DFT results

r²SCAN run on Ti5NiSb3 (space group #193), dilute solid solution of platinum (remark: it replaces Ni; with a chemical potential of -0.71 eV for the replaced atom) finished: solution enthalpy referenced to the pure solute element = -1.48 eV
HSE06 run on CuHg2AlS4 (space group #82), N incorporated on the S sublattice finished: E(0/-1) - E_VBM = 0.36 eV, E_CBM - E(0/-1) = 0.97 eV
HSE06 run on barium tetrafluoroborate (Ba(BF4)2) (space group #12), Na incorporated on the Ba sublattice (remark: further charges may be stable) finished: E(0/-1) - E_VBM = 1.08 eV, E_CBM - E(0/-1) = 9.54 eV
r²SCAN run on Mn3Sn2 (space group Pnma), neutral Sn vacancy, site 4c at 0.44 0.25 0.1, Sn-rich (remark: ends as Mn on Sn's site beside a vacancy of Mn) finished: formation energy before relaxation = 2.30 eV, change in total magnetic moment = 3.1 Bohr magnetons
r²SCAN+rVV10 run on HgGa2Se2 (space group #166) finished: distance to the convex hull = 49 meV per atom, cohesive energy = 2.93 eV atom⁻¹, density ρ = 6.28 g/cc, SOC-corrected formation energy = -0.475 eV atom⁻¹
HSE06 run on 4H-silicon carbide, H in an interstitial position next to Ge incorporated on the Si sublattice finished: E_bind (Ge_Si^{×} + H_i^{•} ⇌ (Ge_Si-H_i)^{•}, energy released on pairing) = 0.04 eV, E_bind (Ge_Si^{×} + H_i′ ⇌ (Ge_Si-H_i)′, energy released on pairing) = -0.03 eV
r²SCAN run on Ba3Mn2IrO9 (space group #166), (10-14) surface, outermost layer Mn2O2, subsurface 2 O and, on the other side, outermost layer 2 O, subsurface Ba finished: averaged surface energy E_surf = 0.99 J/m^2, mean tensile surface stress τ (in-plane average) = 0.2 N/m
r²SCAN run on Tl6TeO6 (space group R-3), (01-12) surface, ending in TlO over Tl, from the bulk band edges finished: ionization potential (IP) = 4.84 eV
r²SCAN+rVV10 with HSE06 band edges run on thulium oxyiodide (TmOI) (space group #129), Mg incorporated on the Tm sublattice, at the allowed chemical potentials that minimize its formation energy (remark: further charges may be stable) finished: formation energy in the 0 charge state with the Fermi level at the valence band maximum = 2.13 eV, formation energy in the -1 charge state with the Fermi level at the valence band maximum = 2.84 eV
r²SCAN run on CaCu4Al8 (space group #139), neutral missing Cu atom, in the copper-rich limit finished: formation energy before relaxation = 1.19 eV, change in total magnetic moment = 0.0 Bohr magnetons
r²SCAN run on Ca2AuZn7 (space group #115), neutral missing Ca atom, in the calcium-rich limit finished: formation enthalpy = 3.04 eV
r²SCAN with HSE06 band edges run on Y2ZnO4 (space group C2/m), Y on Zn's site finished: ZPL (h⁺ capture at q = -1) = 3.28 eV, structural relaxation energy after a defect of charge -1 captures a hole = 1.30 eV, mean energy of the phonons coupled to hole capture by a centre of charge -1 = 40 meV, classical hole capture barrier (q = -1) = 0.76 eV, PL peak position for radiative hole capture by the -1 charge state = 1.98 eV, PL band width W(300 K) for hole capture by the -1 state = 0.67 eV
r²SCAN+rVV10 with HSE06 band edges run on Cd2GeSiAs4 (space group #82), Tm incorporated on the Cd sublattice, 2c lattice site at (0, 0.5, 0.25) in reduced coordinates (remark: 4f levels left out) finished: E(+1/0) - E_VBM = 1.00 eV, E_CBM - E(+1/0) = 0.01 eV
r²SCAN+rVV10 run on Na2AuBi (space group #63), (100) surface, outermost layer Na, subsurface AuBi, from the bulk band edges finished: ionization potential (IP) = 2.44 eV
r²SCAN run on MnOF2 (space group #14), (100) surface, outermost layer F, subsurface Mn, from the bulk band edges finished: conduction band minimum below the vacuum level = 5.05 eV
r²SCAN+rVV10 with HSE06 band edges run on Mg2HgCdSe4 (space group #121), H in an interstitial position finished: E(+1/-1) - E_VBM = 1.72 eV, E_CBM - E(+1/-1) = 0.26 eV
r²SCAN run on NaAg2 (space group #227), (111) surface, outermost layer half a layer of Ag, subsurface Na finished: WF = 3.07 eV
HSE06 run on SnO0.061Se1.939 (space group #164), disordered solid solution finished: calculated electronic band gap = 1.33 eV
r²SCAN run on CuGaSeS (space group #9), (11-1) surface, outermost layer Se, subsurface Ga, Se and Ga, from the bulk band edges finished: ionization potential (IP) = 5.14 eV
r²SCAN with HSE06 band edges run on CaY2O4 (space group #63), N incorporated on the O sublattice, under growth conditions most conducive to the defect, on the 4a site at (0, 0, 0) finished: defect formation energy at mid-gap = 1.50 eV
r²SCAN run on Mg3WN4 (space group #31) finished: shortest W–N bond length = 1.85 Å, shortest Mg–N bond length = 2.06 Å
r²SCAN run on SrLaGa4 (space group #191), (0001) surface, outermost layer half a layer of Sr, subsurface 2 Ga finished: surface relaxation Δz of the outer Sr atoms (relative to the slab center, outward positive) = -0.38 Å
r²SCAN run on DyFe2Ge2 (space group I4/mmm), (101) surface, ending in half a plane of Dy over Fe finished: WF = 3.40 eV
r²SCAN run on Zr6Pb2O (space group #128), (100) surface, outermost layer Zr, subsurface half a layer of Zr and Zr2Pb2O finished: surface relaxation Δz of the outer Zr atoms (relative to the slab center, outward positive) = -0.26 Å